Calculated properties

Q: What does r2SCAN ΔSCF on r2SCAN+rVV10 geometries give for a Cl atom (bonded to 2 Hf of the surface) of reacted SOCl2 (split into ClOS (on Hf and O) and Cl (on Hf)) on clean monoclinic HfO₂(-111) slab (adsorption density 0.76 nm⁻²) (remark: not checked against measurements; other products may be lower)?
A: The EB(Cl 2p3/2) − EB(Cl 2p3/2, Cl bonded to S in SOCl₂ gas) is -2.84 eV, the Cl 2p3/2 binding-energy shift excluding final-state relaxation, relative to Cl bound to S in gaseous SOCl₂ is -1.43 eV and the final-state relaxation contribution to the Cl 2p3/2 chemical shift from chlorine bonded to sulfur in the free SOCl₂ molecule is -1.41 eV.